DFT results

monoclinic hafnium dioxide in P2<sub>1</sub>/c, No. 14, substitutional vanadium on the Hf site, M<sub>tot</sub> = 1 μ_B at q = +2, M<sub>tot</sub> = 0 μ_B at q = +1 by HISS (remark: the same atoms are lower as another defect; the host also self-traps holes; such barriers missed their lab check, and real ones can be far lower) => classical hole capture barrier at charge +1 from the configuration coordinate diagram 0.06 eV, non-radiative hole-capture barrier by Marcus theory, starting from charge state +1 0.06 eV